First-principles data

r²SCAN + one-dimensional multiphonon theory with HSE06 coupling predicts that the O(N)-Li(Ga) complex in hexagonal GaN (total magnetic moment 2 μB for q = +1 and 1 μB for q = 0) (remark: the carrier changes its orbital on the way; one charge would lose its carrier to a band; such values missed their lab check badly, and real capture can be far faster) has a direct multiphonon-emission cross section for valence-band hole capture at 300 K, q = 0 of 4.2e-18 cm².
r²SCAN on r²SCAN+rVV10 geometries gives a Cl atom (in Cl2S, which has no bond to the surface; bonded to S; one of 2 alike) of reacted SOCl2 (split into Cl2S (with no bond to the surface) and O (on Si)) on Si(100)-(2×1), with one Cl on each dimer atom (coverage 0.85 per nm²) (remark: other products may be lower; less sure, as electrons probably drifted into a level that the hole pulls down) a Bader charge on Cl in the core-hole state, including the charge of the hole of 0.26 e and an extra electrons in the adsorbate's Bader volumes with the core hole relative to the ground state (overestimate of charge transfer) of 0.11.
r²SCAN+rVV10 predicts that the etch step H(g) → H (on its neighbour Ge), with the surface's Ge-Ge parted (the first reaction of H• near the Ge-Ge back bond of (*Ge)2(*GeH)GeH) on Ge(100)-(2×1), with one H on each dimer atom (1.28 nm² cell) has a change in zero-point energy from the separated reactants to the product of 0.18 eV.
HSE predicts that an In-vacancy defect near the interface of pseudomorphically strained In0.5Ga0.5As on InP(001) (in InP, 3.7 Å from interface 1, bonded to 4 P atoms) (remark: one site in one model; the defect moves or rebonds away from this site) has a total spin magnetisation in charge state +1 of 0.00 μB and a shortest P-P distance across the vacancy in charge state +1 of 2.25 Å.